Calculated properties

monoclinic Al2 As1 In3 P4 (Cm, no. 8), point defect Pb_In (site 2 of 3), 1-in-9 replacement; DFT (r2SCAN); net μ_spin per cell: 1 μ_B; highest spin magnetic moment among all atomic sites: 0.097 μ_B
tetragonal lithium nitride hydride (I4₁/a, no. 88), point defect C_N, 1-in-10 replacement; DFT (PBEsol); net μ_spin per cell: 1 μ_B; highest spin magnetic moment among all atomic sites: 0.434 μ_B
monoclinic Cl2 Li5 P1 (P2/m, no. 10), point defect Mg_Li (site 4 of 5), 1-in-20 replacement; DFT (LDA); net μ_spin per cell: 0.919 μ_B; highest spin magnetic moment among all atomic sites: 0.107 μ_B
trigonal Ge2 Sb1 Sc1 Te5 (P3m1, no. 156), neutral point defect V_Sb, simulation box of 36 atoms; r2SCAN+rVV10 (remark: doubtful); net μ_spin per cell: 0.975 μ_B
monoclinic Hf1 S1 Se1 (P2/m, no. 10), point defect Nb_Hf (next to 4 S and 2 Se), -3% biaxial strain in the (100) plane ({0001} of the parent hexagonal lattice), 1 in 8 substituted; DFT (LDA) (remark: doubtful); net μ_spin per cell: 0.255 μ_B; highest spin magnetic moment among all atomic sites: 0.063 μ_B
orthorhombic Nb1 O10 Ta3 (Amm2, no. 38), point defect H_O (site 3 of 6), 1-in-20 replacement; DFT (r2SCAN) (remark: doubtful); net μ_spin per cell: 0.155 μ_B; highest spin magnetic moment among all atomic sites: 0.021 μ_B
orthorhombic HZO (Pban, no. 50), neutral point defect V_Hf, simulation box of 24 atoms; WC; net μ_spin per cell: 4 μ_B; highest spin magnetic moment among all atomic sites: 0.695 μ_B
Na6AsPS8 (P-4), neutral As-on-S antisite (next to 1 P), 32-atom cell; DFT (r2SCAN); net μ_spin per cell: 0.999 μ_B; highest spin magnetic moment among all atomic sites: 0.353 μ_B
monoclinic Ge1 N4 Si2 (Pm, no. 6), point defect Sb_Ge (site 2 of 2), 1-in-4 replacement; DFT (PBE); net μ_spin per cell: 1 μ_B; highest spin magnetic moment among all atomic sites: 0.507 μ_B
hexagonal C2 Si1 Ti1 (P6₃mc, no. 186), neutral point defect Hᵢ, simulation box of 32 atoms; PBE0 (remark: doubtful); net μ_spin per cell: 0.500 μ_B; highest spin magnetic moment among all atomic sites: 0.060 μ_B
cubic As3 Ga4 P1 (P4̄3m, no. 215), neutral point defect V_P, simulation box of 32 atoms; DFT (PBEsol) (remark: doubtful); net μ_spin per cell: 0.320 μ_B; highest spin magnetic moment among all atomic sites: 0.023 μ_B
WSSe (P-6m2), neutral W vacancy (next to 6 S), 24-atom cell; DFT (r2SCAN) (remark: doubtful: the moment doesn't fit the electron count, so bands are partly filled on this k-mesh); net μ_spin per cell: 1.44 μ_B; highest spin magnetic moment among all atomic sites: 0.112 μ_B
monoclinic Al1 Ga1 O3 (Cm, no. 8), point defect Pb_Ga (6-fold site), 1-in-6 replacement; DFT (PBEsol); net μ_spin per cell: 0.958 μ_B; highest spin magnetic moment among all atomic sites: 0.137 μ_B
monoclinic In1 N5 Sc3 Y1 (Cm, no. 8), neutral point defect V_Sc (site 3 of 3), simulation box of 30 atoms; DFT (PBE) (remark: doubtful); net μ_spin per cell: 0.260 μ_B; highest spin magnetic moment among all atomic sites: 0.046 μ_B
trigonal sulfur (P3₁21, no. 152), point defect Bi_S, 1-in-27 replacement; PBEsol+D3; net μ_spin per cell: 1 μ_B; highest spin magnetic moment among all atomic sites: 0.273 μ_B
trigonal Cl1 P1 Zr1 (P3m1, no. 156), point defect O_Cl, (0001)-oriented, in-plane biaxial strain of +2.4%, 1 of 9 sites doped; DFT (r2SCAN) (remark: doubtful); net μ_spin per cell: 1 μ_B